Simulation summary

Q: What does DFT (r2SCAN) give for Ti(CO3)2 (P21/c)?
A: The net magnetization is 0.00 μ_B/atom.

Task: estimate the r²SCAN+rVV10 result for K2ZnF4 (I4/mmm).
Answer: electron effective mass for density of states calculations 0.52 m_e, hole density-of-states effective mass 3.11 m_e, minimum interband spacing to the next-higher band over near-edge electron states 2.84 eV, m*e along the lightest axis 0.52 m_e, m*e along the heaviest axis 0.55 m_e and splitting between the spin-up and spin-down conduction band minima 0.00 eV

Task: estimate the DFT (r2SCAN) result for triclinic Sr2BiV3O11 (P-1, #2).
Answer: shear modulus μ 30 GPa and tensile modulus 79 GPa

Task: estimate the r²SCANh result for orthorhombic Cu2Mg28AlO28(AsO4) (Cmmm, #65) (non-spin-polarized).
Answer: atomic volume 9.4 Å3/atom

Q: What does derived from HSE06, and from the study of doping limits (r²SCAN, against HSE06's band edges) give for orthorhombic In2SnO5 (Pnma, #62)?
A: The energy difference between the n-type and p-type doping limits is 1.49 eV.

Q: What does r²SCAN+rVV10 give for rhombohedral thallium bismuth selenide (R-3m, #166)?
A: The formation energy per atom is -0.51 eV atom⁻¹.

Task: estimate the hybrid DFT (HSE06) result for orthorhombic Ca4HfTiO8 (Pnnm, #58).
Answer: computed Eg^dir 4.67 eV, computed band gap in the presence of spin-orbit coupling 4.66 eV, density 4.84 g cm⁻³ and energy relative to competing phases 44 meV per atom

Q: What does r²SCAN+rVV10 give for CaCd2ZnTe4 (I-4)?
A: The shear modulus μ is 9 GPa and the tensile modulus is 26 GPa.